DFT results

- La4CuN [Pmmn]: r²SCAN mean Bader basin volume (La) 32.5 Å³, mean Bader basin volume (Cu) 32.2 Å³, mean Bader basin volume (N) 15.9 Å³
- tetragonal Sc-Hf-Ni compound Sc3HfNi4 [I4/mmm]: r²SCAN mean Bader basin volume (Sc) 10.8 Å³, mean Bader basin volume (Hf) 14.5 Å³, mean Bader basin volume (Ni) 19.6 Å³
- trigonal rubidium indium thorium chloride (RbInThCl6) [P-31c]: r2SCAN+rVV10 mean Bader basin volume (Rb) 29.1 Å³, mean Bader basin volume (In) 32.7 Å³, mean Bader basin volume (Th) 20.2 Å³, mean Bader basin volume (Cl) 36.0 Å³
- BaLaAuTe2S [Cmcm]: r2SCAN+rVV10 mean Bader basin volume (Ba) 27.4 Å³, mean Bader basin volume (La) 21.8 Å³, mean Bader basin volume (Au) 25.3 Å³, mean Bader basin volume (Te) 40.4 Å³, mean Bader basin volume (S) 26.6 Å³
- orthorhombic Er-Ni-Ga compound ErNiGa [Pnma]: r²SCAN mean Bader basin volume (Er) 15.7 Å³, mean Bader basin volume (Ni) 17.7 Å³, mean Bader basin volume (Ga) 18.2 Å³
- triclinic C30H22N8O2 [P-1]: r2SCAN+rVV10 mean Bader basin volume (C) 9.8 Å³, mean Bader basin volume (H) 5.4 Å³, mean Bader basin volume (O) 20.7 Å³, mean Bader basin volume (N) 15.1 Å³
- monoclinic Sr-Pt-Bi compound Sr2Pt2Bi3 [C2/m]: r2SCAN+rVV10 mean Bader basin volume (Sr) 19.9 Å³, mean Bader basin volume (Pt) 28.9 Å³, mean Bader basin volume (Bi) 30.5 Å³
- EuYbH2Br2 [P4mm]: r²SCAN mean Bader basin volume (Eu) 19.6 Å³, mean Bader basin volume (Yb) 16.9 Å³, mean Bader basin volume (H) 9.5 Å³, mean Bader basin volume (Br) 32.9 Å³
- orthorhombic barium zinc antimonide (Ba2ZnSb2) [Ibam]: r2SCAN+rVV10 mean Bader basin volume (Ba) 30.6 Å³, mean Bader basin volume (Zn) 16.9 Å³, mean Bader basin volume (Sb) 49.6 Å³
- rhombohedral Nb-Mn-Fe compound Nb3MnFe8 [R3m]: r²SCAN mean Bader basin volume (Nb) 14.9 Å³, mean Bader basin volume (Mn) 12.9 Å³, mean Bader basin volume (Fe) 12.9 Å³
- TlAg2AuBr6 [P1]: r2SCAN+rVV10 mean Bader basin volume (Tl) 33.0 Å³, mean Bader basin volume (Ag) 23.0 Å³, mean Bader basin volume (Au) 21.1 Å³, mean Bader basin volume (Br) 33.3 Å³
- RhPdSn4 [P4/mmm]: r²SCAN mean Bader basin volume (Rh) 21.0 Å³, mean Bader basin volume (Pd) 21.0 Å³, mean Bader basin volume (Sn) 22.4 Å³